Simulation summary

* Ca4OCl6 (R3m): DFT (PBE) magnetic moment 0.00 μB/atom
* scandium chromium germanide (Sc2Cr4Ge5) (Ibam): r2SCAN meta-GGA magnetic moment 0.00 μB/atom
* antimony sulfobromide (Pnma): DFT (PBE) magnetic moment 0.00 μB/atom
* Mn-Be compound MnBe3 (P4/mmm): r2SCAN meta-GGA magnetic moment 0.00 μB/atom
* magnesium niobium nitride (Mg2NbN3) (C2/c): HSE06 hybrid DFT magnetic moment 0.00 μB/atom
* iridium tin silicide (Ir3Sn3Si4) (Im-3m): DFT (PBE) magnetic moment 0.00 μB/atom
* Be5O2N2 (P63/mmc): DFT (PBE) magnetic moment 0.00 μB/atom
* lanthanum magnesium rhenium oxide (La2MgReO6) (R-3): r2SCAN meta-GGA magnetic moment 0.00 μB/atom
* rubidium bismuth fluoride (Rb3BiF6) (R-3): r2SCAN meta-GGA magnetic moment 0.00 μB/atom
* cobalt oxide (Co19O20) (P-1): r²SCAN+U magnetic moment 0.00 μB/atom
* GeVO4 (I41md): DFT (PBE) magnetic moment 0.00 μB/atom
* bismuth sulfochloride (P21/m): r²SCAN+rVV10 magnetic moment 0.00 μB/atom
* CsMo2OBr5 (P4/mmm): r²SCAN+U+rVV10 magnetic moment 0.00 μB/atom
* SrSeO4 (P21/c): r2SCAN meta-GGA magnetic moment 0.00 μB/atom
* potassium iron fluoride (KFe2F6) (P-31c): r²SCAN+U (remark: the magnetic order is undecided) magnetic moment 0.00 μB/atom
* rubidium fluoride (R3m): r²SCAN+rVV10 magnetic moment 0.00 μB/atom
* thallium platinum sulfide (Tl2Pt3S4) (Fmmm): r2SCAN meta-GGA magnetic moment 0.00 μB/atom
* rubidium uranium selenide (Rb2USe4) (I4/mmm): r²SCAN+rVV10 magnetic moment 0.00 μB/atom
* potassium barium magnesium arsenide (KBaMg3As3) (P3m1): r²SCAN+rVV10 magnetic moment 0.00 μB/atom
* CePO4 (C2/m): r²SCAN+U (remark: the magnetic order is undecided) magnetic moment 0.00 μB/atom
* strontium lanthanum molybdenum oxide (SrLaMo2O6) (Imm2): r2SCAN meta-GGA magnetic moment 0.00 μB/atom
* KScCl2F2 (P4/mmm): r2SCAN meta-GGA magnetic moment 0.00 μB/atom
* scandium nickel arsenide (Sc2NiAs) (Pnma): r2SCAN meta-GGA magnetic moment 0.00 μB/atom
* LuBiTeO6 (P21212): DFT (PBE) magnetic moment 0.00 μB/atom
* lutetium bismuth oxide (LuBiO3) (Pnma): r²SCAN+rVV10 magnetic moment 0.00 μB/atom
* scandium chromium nitride (ScCrN2) (Fmmm): r²SCAN+rVV10 magnetic moment 0.00 μB/atom
* Co-Ir-Zn compound CoIr2Zn (P-6m2): DFT (PBEsol) magnetic moment 0.00 μB/atom
* scandium sulfide (Sc5S6) (C2/m): r²SCAN+rVV10 magnetic moment 0.00 μB/atom
* RuV2Cl6 (R-3): r²SCAN+rVV10 magnetic moment 0.00 μB/atom
* copper chromium fluoride (Cu3CrF12) (R-3c): r²SCAN+U magnetic moment 0.44 μB/atom
* strontium copper fluoride (SrCuF5) (C2/c): r2SCAN meta-GGA magnetic moment 0.00 μB/atom
* manganese nickel phosphide (MnNi2P) (Cmcm): r²SCAN+rVV10 magnetic moment 0.00 μB/atom